Calculated properties

r2SCAN+rVV10 run on SnCu2Te3 [Imm2, orthorhombic] finished: K/μ = 2.34, longitudinal sound velocity v_L = 3.72 km s⁻¹, transverse speed of sound = 1.94 km s⁻¹, Debye sound velocity v_D = 2.17 km s⁻¹, characteristic Debye temperature Θ = 212 K, lower limit of lattice thermal conductivity = 0.46 W m⁻¹ K⁻¹
r2SCAN run on Cu4SrP2 [R-3m, rhombohedral] finished: avg. Bader vol. (Sr) = 18.2 Å3, avg. Bader vol. (Cu) = 12.4 Å3, avg. Bader vol. (P) = 20.8 Å3
HSE06 run on TmBaF5 [C2/c, monoclinic] (remark: 4f levels left out) finished: theoretical energy band gap = 9.66 eV
r2SCAN+rVV10 run on Ba3K2I8 [C2/m, monoclinic] finished: theoretical min. direct gap = 4.33 eV, theoretical band gap in the presence of spin-orbit coupling = 4.09 eV